Calculated properties

| compound | space group | system | method | remark | result |
|---|---|---|---|---|---|
| 2H-MoS2 | P63/mmc | interstitial Zn | r2SCAN+rVV10 with HSE06 band edges | a lower state may be missing | transition level above valence band (+2/+1) 0.54 eV; transition level below conduction band (+2/+1) 0.93 eV; transition level above valence band (+1/0) 0.86 eV; transition level below conduction band (+1/0) 0.62 eV |
| SiBrI3 adsorbed on the Si-terminated TaSi2(10-12) surface | - | - | rev-vdW-DF2 | this method missed its lab check on binding energies; some starts fell apart, so it may be short-lived | harmonic free energy of adsorption at 10 Pa (200 °C) 0.59 eV; harmonic free energy of adsorption at 10 Pa (300 °C) 0.86 eV; harmonic free energy of adsorption at 10 Pa (400 °C) 1.13 eV |